At the hybrid DFT (HSE06) level, a Si vacancy with added H near the interface of SiO2 on Si0.75Ge0.25(001) strained to Si (3.5 Å into the Si0.75Ge0.25 from interface 1) (remark: one site in one model; a nearby site is lower; a lower state of another sort isn't counted; the defect moves or rebonds away from this site; not checked against measurements) shows a H trapping energy relative to the H interstitial 8.3 Å into Si0.75Ge0.25 (positive = bound), EF = EC of Si0.75Ge0.25 of 2.35 eV.